First-principles data

With r²SCAN+rVV10, we obtain for the band of the symmetric C-H stretch of CH2 bonded to two C (2 modes per cell) at the reacting site after the step Ru(EtCp)2 → C14H17Ru* + H* (Ru(EtCp)2 dissociates at a C-H bond of an ethyl's CH3) on bare Ir(111) (1.0 nm² cell) (remark: such values missed their lab check in r2SCAN+rVV10; the product may have lower forms) a harmonic band position averaged over modes with intensities as weights of 2966 cm^-1, an anharmonicity-corrected wavenumber (Morse model) of 2830 cm^-1 and a harmonic frequency with H replaced by D of 2157 cm^-1.
With HSE06, we obtain for a substitutional nitrogen dopant complexed with a substitutional silicon dopant in alpha-germanium (at the measured lattice, charge -1, Cs symmetry, local vibrational mode: the highest of 5, shared by the defect's N and Si) a harmonic vibrational frequency (64-site supercell, single k-point) of 728 cm^-1.